With DFT-r2SCAN, we obtain for the Si_W defect (12-fold site) in W [Pm-3n, #223] (on 1 of 32 sublattice sites) (remark: doubtful) a ΔE_sub of 0.24 eV.

With DFT-HSE06, we obtain for the (110) surface of TiTa8 [I4/mmm] (13.9 Å film) an E_vac − E_F of 4.97 eV.

Calculations on YScPt2Ag2 [Pm, #6] with DFT-HSE06 yield a calculated electronic band gap of 0.00 eV.

Calculations on Pt4Cu3Sn [I4/mmm] with DFT-HSE06 yield an electronic DOS in a window of about ±0.4 eV centered on the Fermi energy of 0.256 states/eV per atom.